Computed values

crystal & symmetry & case & functional & remark & result & experiment \\
\hline
La$_{2}$NiAl$_{4}$Si$_{2}$ & I4/mmm, No. 139 & - & PBEsol & - & density 4.800 g/cm³; mean distance to the nearest neighbour 2.645 Å; lattice constant a 4.190 Å; lattice constant c 19.73 Å; mean distance from the La site to its 9 nearest neighbours 3.107 Å & - \\
A15 V3Au & Pm-3n & -0.5% uniaxial strain along [001] & r²SCAN & - & density 10.24 g/cm³; mean distance to the nearest neighbour 2.486 Å; shortest distance from Au to its first shell of neighbours 2.700 Å; longest distance from Au to its first shell of neighbours 2.709 Å; mean transverse strain 0.117 % & - \\
C$_{18}$H$_{12}$N$_{2}$O$_{2}$ & C2, No. 5 & - & r²SCAN+D3(BJ) & - & density 1.425 g/cm³; mean distance to the nearest neighbour 1.163 Å; lattice constant a 15.56 Å; lattice constant b 7.940 Å; lattice constant c 5.455 Å; β of the conventional cell 94.72 ° & - \\
AgYPo$_{2}$ & Fd-3m, No. 227 & - & r²SCAN & - & density 8.092 g/cm³; mean distance to the nearest neighbour 3.146 Å; lattice constant a 12.64 Å & - \\
ScY$_{2}$Ga$_{2}$N$_{5}$ & Imm2, No. 44 & - & PBEsol & - & density 4.991 g/cm³; mean distance to the nearest neighbour 2.068 Å; lattice constant a 3.445 Å; lattice constant b 3.454 Å; lattice constant c 24.17 Å; mean distance from the Y site to its 4 nearest neighbours 2.215 Å & - \\
CaAuLi3 & I4mm & - & r²SCAN & - & density 3.766 g/cm³; mean distance to the nearest neighbour 2.761 Å; lattice constant a 4.154 Å & - \\
MoAl$_{8}$ & I4/mmm, No. 139 & - & PBEsol & - & density 3.664 g/cm³; mean distance to the nearest neighbour 2.726 Å; lattice constant a 8.724 Å; lattice constant c 3.713 Å; mean distance from the Mo site to its 12 nearest neighbours 2.759 Å & - \\
Ga2SiO5 & Cmcm & - & r²SCAN & - & density 5.104 g/cm³; mean distance to the nearest neighbour 1.807 Å; lattice constant a 3.566 Å; lattice constant b 9.678 Å; lattice constant c 9.333 Å; mean distance from the Si site to its 6 nearest neighbours 1.799 Å & - \\
NiTiO$_{3}$ (nickel titanium oxide) & R32, No. 155 & R32-ordered, unlike-pair fraction 88% & r²SCAN & not the ground state & density 5.141 g/cm³; mean distance to the nearest neighbour 1.955 Å; lattice constant a 5.003 Å; lattice constant c 27.64 Å & NiTiO3 (hexagonal, R-3): density = 5 g/cm³ (298 K) \\
ordered BaPdSe$_{0.5}$S$_{1.5}$ & P-1, No. 2 & - & r²SCAN & - & density 5.174 g/cm³; mean distance to the nearest neighbour 2.578 Å; lattice constant a 6.903 Å; lattice constant b 8.520 Å; lattice constant c 8.535 Å & - \\
Pd$_{4}$In$_{3}$Sb & Cmmm, No. 65 & - & r²SCAN & - & density 9.363 g/cm³; mean distance to the nearest neighbour 2.741 Å; lattice constant a 6.101 Å; lattice constant b 11.38 Å; lattice constant c 4.555 Å; mean distance from the Pd site to its 6 nearest neighbours 2.776 Å & - \\
Cr$_{2}$W$_{5}$ & C2/m, No. 12 & - & r²SCAN & - & density 16.48 g/cm³; mean distance to the nearest neighbour 2.648 Å; lattice constant a 9.747 Å; lattice constant b 3.093 Å; lattice constant c 6.915 Å; β of the conventional cell 98.38 ° & - \\